DFT results

[r2SCAN] SrGe₄O₉ [P321, trigonal], Vac_O⁰, 3f position, fractional coordinates 0.51, 0, 0.5, O-rich chemical potential: E_f = 3.22 eV
[r2SCAN] Nb3Au2 [I4/mmm], neutral Au vacancy, Au-rich: E_f = 1.79 eV
[r2SCAN] Sr₃Al₂Si₂ [Immm, orthorhombic], Vac_Sr⁰, Wyckoff position 4j (0.5, 0, 0.18), Sr-rich limit: E_f = 2.20 eV
[r2SCAN] ScNb₂O₆ [P2₁/c, monoclinic], Vac_Nb⁰, μ_Nb at the Nb-rich limit: E_f = 2.27 eV
[r2SCAN] RuPS [P2₁/c, monoclinic], Vac_P⁰, μ_P at the P-rich limit: E_f = 3.28 eV
[r2SCAN+rVV10] PHF₄ [P2₁/c, monoclinic], Vac_H⁰, μ_H at the H-rich limit: E_f = 1.61 eV
[r2SCAN] MgS₂O₇ [P-1, triclinic], Vac_S⁰, Wyckoff position 2i (0.0, 0.64, 0.27), S-rich limit: E_f = 8.18 eV
[r2SCAN+U] Sr₈Co₈O₂₃ [I4mm, tetragonal], Vac_Sr⁰, 8d site (0.25, 0, 0), Sr-rich conditions: E_f = 9.41 eV
[r2SCAN+rVV10] Tl₃Pm₂ErTe₆ [C2/m, monoclinic], Vac_Tl⁰, under Tl-rich growth conditions, 2a site at x = 0, y = 0, z = 0: E_f = 0.63 eV
[r2SCAN] alpha-KErW₂O₈, Vac_K⁰, μ_K at the K-rich limit: E_f = 5.91 eV
[r2SCAN] Mg₂CrTaN₄ [P2/m, monoclinic], Vac_N⁰, 2m position at fractional coordinates 0.25, 0, 0.73, under nitrogen-rich conditions: E_f = 2.73 eV
[r2SCAN] Fe3Al2Si4 [Cmcm], neutral Al vacancy, Al-rich: E_f = 1.21 eV